Computed values

Q: What does optB88-vdW//r²SCAN+rVV10 give for the reaction MoCl5 → MoCl4* + Cl* at a full inhibitor layer of (dimethylamino)trimethylsilane (bound by SiMe3(NMe2) → SiC5H14N* + ½ H2; 2.0 per nm²) on clean tungsten (110) surface (1.48 nm² cell) (remark: not checked against measurements; from a constrained structure, not a true saddle; the inhibitors move aside, over an unknown barrier)?
A: The transition-state energy (relative to the separated reactants) is -5.12 eV, the activation barrier (from the adsorbed state) is 0.26 eV and the shift of the transition-state energy by the inhibitor (inhibited less uninhibited surface, each at its best site) is 0.88 eV.

Q: What does optB88-vdW//r²SCAN+rVV10 give for the reaction [C5H9O2]* + MoO2Cl2 → Cl* + [C5H9O2]MoO2Cl* at a full inhibitor layer of pivalic acid (bound by tBuCOOH → C5H9O2* + ½ H2; 3.9 per nm²) on bare TiN(100) (1.78 nm² cell) (remark: not checked against measurements; from a constrained structure, not a true saddle; its electronic state is in doubt; the reference layer relaxed to a lower form)?
A: The transition-state energy (relative to the separated reactants) is 2.81 eV.

Q: What does r²SCAN+rVV10 give for the reaction [C4H10O3P]H* + MoO2Cl2 → [C4H10O3P]MoOCl2(OH)* at a full inhibitor layer of butylphosphonic acid (bound by BuPO3H2 + OH* → PC4H10O3* + H2O; 4.5 per nm²), less one molecule per cell, on hydroxylated (-111) surface of monoclinic ZrO2, with 4.5 bridging OH groups per nm² (1.33 nm² cell) (remark: not checked against measurements; an unconfirmed saddle; the reference layer relaxed to a lower form)?
A: The transition-state energy (relative to the separated reactants) is 0.69 eV and the activation barrier (from the adsorbed state) is 1.71 eV.

Q: What does ωB97M-V//r²SCAN+rVV10 give for the reaction O-H* + Ru(tmm)(CO)3 → O-Ru(CO)3(tmm·H)* (Ru(tmm)(CO)3 = tricarbonyl(trimethylenemethane)ruthenium) at a full inhibitor layer of butylphosphonic acid (bound by BuPO3H2 + OH* → PC4H10O3* + H2O; 3.4 per nm²) on amorphous SiO2 with 4.1 OH per nm² (1.45 nm² cell) (remark: not checked against measurements; a structure isn't fully relaxed; from a constrained structure, not a true saddle; one patch of a glass that a learned potential made; the slab has a lower form)?
A: The transition-state energy (relative to the separated reactants) is 2.66 eV, the activation barrier (from the adsorbed state) is 3.50 eV and the shift of the transition-state energy by the inhibitor (inhibited less uninhibited surface, each at its best site) is 2.53 eV.

Task: estimate the r²SCAN+rVV10 result for the reaction [C6H6N]* + HfCp2Cl2 → Cl* + [C6H6N]Hf(C5H5)2Cl (HfCp2Cl2 = dichlorobis(cyclopentadienyl)hafnium) at a full inhibitor layer of aniline (bound by aniline → C6H6N* + ½ H2; 5.4 per nm²), less one molecule per cell, on clean copper (111) surface (1.48 nm² cell) (remark: not checked against measurements; a surface atom is drawn up, over an unknown barrier; an inhibitor lifts off the surface, over an unknown barrier; an unconfirmed saddle).
Answer: transition-state energy (relative to the separated reactants) 1.75 eV and activation barrier (from the adsorbed state) 2.40 eV

Q: What does r²SCAN+rVV10 give for the reaction [C2H3O2]* + Mo(cht)(CO)3 → [C2H3O2]Mo(cht)(CO)2* + CO (Mo(cht)(CO)3 = tricarbonyl(cycloheptatriene)molybdenum) at a full inhibitor layer of acetic acid (bound by AcOH + OH* → C2H3O2* + H2O; 5.4 per nm²), less one molecule per cell, on non-crystalline Al2O3 with 7.2 surface OH groups per square nanometer (1.11 nm² cell) (remark: not checked against measurements; from a constrained structure, not a true saddle; one patch of a glass that a learned potential made; the reference layer relaxed to a lower form; the slab has a lower form)?
A: The transition-state energy (relative to the separated reactants) is 0.89 eV and the activation barrier (from the adsorbed state) is 1.76 eV.

Task: estimate the optB88-vdW//r²SCAN+rVV10 result for the reaction O-H* + Ru(tmm)(CO)3 → O-Ru(CO)3(tmm·H)* (Ru(tmm)(CO)3 = tricarbonyl(trimethylenemethane)ruthenium) at a full inhibitor layer of acetylacetone (enol) (bound by Hacac + OH* → C5H7O2* + H2O; 3.1 per nm²), less one molecule per cell, on amorphous Ta2O5 with 4.7 OH per nm² (1.27 nm² cell) (remark: not checked against measurements; one patch of a glass that a learned potential made; the slab has a lower form).
Answer: transition-state energy (relative to the separated reactants) 0.14 eV, activation barrier (from the adsorbed state) 1.21 eV, shift of the transition-state energy by the inhibitor (inhibited less uninhibited surface, each at its best site) 0.07 eV and reaction energy (from the separated reactants to the adsorbed products) -0.75 eV

Q: What does optB88-vdW//r²SCAN+rVV10 give for the reaction Ru(tmm)(CO)3 → C7H5O3Ru* + H* (by C-H scission; Ru(tmm)(CO)3 = tricarbonyl(trimethylenemethane)ruthenium) at a full inhibitor layer of 3-hexyne (bound by hexyne → C6H9* + ½ H2; 3.4 per nm²) on bare Co(0001) (1.47 nm² cell) (remark: not checked against measurements; the top may be a constrained point on the way into the layer)?
A: The transition-state energy (relative to the separated reactants) is 1.86 eV and the shift of the transition-state energy by the inhibitor (inhibited less uninhibited surface, each at its best site) is 3.83 eV.

Task: estimate the HSE06-D3(BJ)//r²SCAN+rVV10 result for the reaction [C5H7O2]* + WCl5 → Cl* + [C5H7O2]WCl4 at a full inhibitor layer of acetylacetone (enol) (bound by Hacac + NH2* → C5H7O2* + NH3; 3.4 per nm²) on amorphous Si3N4 with 4.3×10¹⁴ cm⁻² NH2 and 4.3×10¹⁴ cm⁻² NH (1.16 nm² cell) (remark: not checked against measurements; a higher saddle may lie on the way; from a constrained structure, not a true saddle; its edge-sharing tetrahedra may be unusually reactive; one patch of a glass that a learned potential made; the slab has a lower form).
Answer: transition-state energy (relative to the separated reactants) 2.74 eV and activation barrier (from the adsorbed state) 4.40 eV

Task: estimate the PBE0-D3(BJ) on r²SCAN+rVV10 geometries result for the reaction Si-O + HF → Si-F + H-O of one molecule with one Si-O bond in non-crystalline SiOₓ of composition x = 1.5 (Si44O66 cell) (at one 1.64 Å bond picked as typical, with the attacked Si bonded to 4 O, and the leaving O to 2 Si at an angle of 124° to the bond) (remark: barely checked against measurements; the glass is a bond-switching model; probably about 0.2 eV too low, to judge by coupled cluster on molecules; the highest of 2 saddles).
Answer: transition-state energy (relative to the free gas and the empty glass) 1.22 eV and activation barrier (from the molecule's lowest state beside the bond) 1.65 eV

Q: What does optB88-vdW//r²SCAN+rVV10 give for the reaction Hf(OiPr)4 → Hf(OiPr)3* + OiPr* (Hf(OiPr)4 = tetraisopropoxohafnium) on model of the native oxide film on cobalt, wurtzite CoO(0001) with bridging OH at a surface density of 5.7 nm⁻² (1.40 nm² cell) (remark: r2SCAN+rVV10 missed its lab check on barriers; the saddle may be that of another motion; this method nearly closes the oxide's gap)?
A: The transition-state energy (relative to the separated reactants) is -2.04 eV.

Task: estimate the r²SCAN+rVV10 result for the reaction Ru(EtCp)2 → C14H17Ru* + H* (by C-H scission; Ru(EtCp)2 = bis(ethylcyclopentadienyl)ruthenium) at a full inhibitor layer of acetic acid (bound by AcOH → C2H3O2* + ½ H2; 7.6 per nm²), less one molecule per cell, on clean ruthenium (0001) surface (1.57 nm² cell) (remark: not checked against measurements).
Answer: transition-state energy (relative to the separated reactants) 0.49 eV, activation barrier (from the adsorbed state) 1.14 eV, shift of the transition-state energy by the inhibitor (inhibited less uninhibited surface, each at its best site) 2.78 eV and reaction energy (from the separated reactants to the adsorbed products) -0.19 eV

Q: What does rev-vdW-DF2 on r²SCAN+rVV10 geometries give for the reaction S-S + HF → S-F + H-S of one molecule with one S-S bond in amorphous-phase GeS2 (at one 2.06 Å bond picked for a low transition state, with the attacked S bonded to 2 S, and the leaving S to 1 S and 1 Ge at an angle of 96° to the bond) (remark: barely checked against measurements; a learned potential made the glass; other bonds change too; probably about 0.2 eV too low, to judge by coupled cluster on molecules)?
A: The transition-state energy (relative to the free gas and the empty glass) is 1.69 eV and the activation barrier (from the molecule's lowest state beside the bond) is 1.98 eV.

Q: What does PBE0-D3(BJ) on r²SCAN+rVV10 geometries give for the reaction Hf-O + H2 → Hf-H + H-O of one molecule with one Hf-O bond in amorphous HfO2 (at one 2 Å bond picked as typical, with the attacked Hf bonded to 5 O, and the leaving O to 4 Hf at angles of 102°, 108° and 123° to the bond) (remark: barely checked against measurements; a learned potential made the glass; other bonds change too; probably about 0.2 eV too low, to judge by coupled cluster on molecules; the search is unsure in glasses with a metal; the attacked bond doesn't fully break; a higher saddle may lie on the way)?
A: The transition-state energy (relative to the free gas and the empty glass) is 1.77 eV.

Q: What does optB88-vdW//r²SCAN+rVV10 give for the reaction O-H* + Hf(NMe2)4 → O-Hf(NMe2)3* + HNMe2 (Hf(NMe2)4 = tetrakis(dimethylamido)hafnium) at a full inhibitor layer of aniline (bound by aniline + OH* → C6H6N* + H2O; 4.2 per nm²) on Cu2O(100) with 5.6 bridging OH per nm² (a model of copper's native oxide) (1.43 nm² cell) (remark: not checked against measurements; from a constrained structure, not a true saddle)?
A: The transition-state energy (relative to the separated reactants) is 3.83 eV and the activation barrier (from the adsorbed state) is 4.75 eV.

Task: estimate the r²SCAN+rVV10 result for the reaction Si-O + HF → Si-F + H-O of one molecule with one Si-O bond in FSG dielectric (SiOF) with [F] = 7 at.% (Si36F8O68) (mean over 3 typical bonds) (remark: barely checked against measurements; the glass is a bond-switching model; probably about 0.2 eV too low, to judge by coupled cluster on molecules).
Answer: transition-state energy (relative to the free gas and the empty glass) 0.95 eV and activation barrier (from the molecule's lowest state beside the bond) 1.24 eV

Q: What does rev-vdW-DF2 on r²SCAN+rVV10 geometries give for the reaction Si-O + HCl → Si-Cl + H-O of one molecule with one Si-O bond in hydrogen-free silicon oxycarbide glass with 9 atomic percent carbon (simulated as Si42C10O64) (at one 1.68 Å bond picked for a low product, with the attacked Si bonded to 3 O and 1 C, and the leaving O to 2 Si at an angle of 125° to the bond) (remark: barely checked against measurements; the glass is a bond-switching model; probably about 0.2 eV too low, to judge by coupled cluster on molecules)?
A: The transition-state energy (relative to the free gas and the empty glass) is 0.27 eV and the activation barrier (from the molecule's lowest state beside the bond) is 0.75 eV.

Q: What does HSE06-D3(BJ)//r²SCAN+rVV10 give for the reaction SiH3CH3(g) → SiH2CH3* + H* (dissociative adsorption) at two neighbouring atoms of a step's edge (bare Si and bare Si) on otherwise H-covered 4H-SiC(000-1) with bilayer steps (2.62 nm² cell) (remark: r2SCAN+rVV10 missed its lab check on barriers; a barrierless path may exist; a spin crossing wasn't calculated; a structure isn't fully relaxed; its electronic state is in doubt)?
A: The transition-state energy (relative to the separated reactants) is -0.36 eV.

Task: estimate the optB88-vdW//r²SCAN+rVV10 result for the reaction O-H* + Ti(NMe2)4 → O-Ti(NMe2)3* + HNMe2 (Ti(NMe2)4 = tetrakis(dimethylamido)titanium) at a full inhibitor layer of bis(dimethylamino)dimethylsilane (bound by SiMe2(NMe2)2 + H* → SiC4H12N* + C2H7N; 2.0 per nm²), less one molecule per cell, on non-crystalline TiO2 with 4.1 surface OH groups per square nanometer (1.46 nm² cell) (remark: not checked against measurements; an unconfirmed saddle; one patch of a glass that a learned potential made).
Answer: transition-state energy (relative to the separated reactants) -1.07 eV and activation barrier (from the adsorbed state) 0.65 eV

Q: What does optB88-vdW//r²SCAN+rVV10 give for the reaction Ru(tmm)(CO)3 → C7H5O3Ru* + H* (by C-H scission; Ru(tmm)(CO)3 = tricarbonyl(trimethylenemethane)ruthenium) at a full inhibitor layer of butylphosphonic acid (bound by BuPO3H2 → PC4H10O3* + ½ H2; 5.9 per nm²) on bare Mo(110) (1.54 nm² cell) (remark: not checked against measurements; from a constrained structure, not a true saddle)?
A: The transition-state energy (relative to the separated reactants) is 10.14 eV, the activation barrier (from the adsorbed state) is 10.58 eV and the shift of the transition-state energy by the inhibitor (inhibited less uninhibited surface, each at its best site) is 14.42 eV.

Q: What does PBE0-D3(BJ) on r²SCAN+rVV10 geometries give for the reaction Si-O + HF → Si-F + H-O of one molecule with one Si-O bond in borosilicate glass with an atomic ratio B:Si = 4:15 (modeled as Si30B8O72) (at one 1.63 Å bond picked for a low product, with the attacked Si bonded to 4 O, and the leaving O to 1 B and 1 Si at an angle of 137° to the bond) (remark: barely checked against measurements; the glass is a bond-switching model; probably about 0.2 eV too low, to judge by coupled cluster on molecules)?
A: The transition-state energy (relative to the free gas and the empty glass) is 0.72 eV and the activation barrier (from the molecule's lowest state beside the bond) is 0.87 eV.

Q: What does PBE0-D3(BJ) on r²SCAN+rVV10 geometries give for the reaction Si-OH + H2O → Si-OH + H2O of one molecule with one Si-OH bond in Si36O75H6 model of amorphous SiO2 with a 1:6 OH-to-Si ratio (at one 1.6 Å bond picked as typical, with the attacked Si bonded to 4 O, and the leaving O to 1 H and 1 Si at an angle of 126° to the bond) (remark: barely checked against measurements; the glass is a bond-switching model; probably about 0.2 eV too low, to judge by coupled cluster on molecules)?
A: The transition-state energy (relative to the free gas and the empty glass) is 0.94 eV.

Q: What does r²SCAN on r²SCAN+rVV10 geometries give for the reaction Si-O + H2 → Si-H + H-O of one molecule with one Si-O bond in organosilicate glass (SiCOH) with one methyl group to three Si (modelled as Si30C10O55H30) (at one 1.63 Å bond picked for a low transition state, with the attacked Si bonded to 4 O, and the leaving O to 2 Si at an angle of 126° to the bond) (remark: barely checked against measurements; the glass is a bond-switching model; probably about 0.2 eV too low, to judge by coupled cluster on molecules)?
A: The transition-state energy (relative to the free gas and the empty glass) is 2.25 eV and the activation barrier (from the molecule's lowest state beside the bond) is 2.28 eV.

Task: estimate the r²SCAN on r²SCAN+rVV10 geometries result for the reaction Si-Si + H2 → Si-H + H-Si of one molecule with one Si-Si bond in hydrogenated a-SiC containing 42 atom % H (Si40C44H60 supercell) (at one 2.41 Å bond picked as typical, with the attacked Si bonded to 3 C and 1 Si, and the leaving Si to 3 C and 1 Si at angles of 100°, 104° and 118° to the bond) (remark: barely checked against measurements; the glass is a bond-switching model; other bonds change too; probably about 0.2 eV too low, to judge by coupled cluster on molecules; the highest of 4 saddles; the search may have missed a lower form).
Answer: transition-state energy (relative to the free gas and the empty glass) 4.08 eV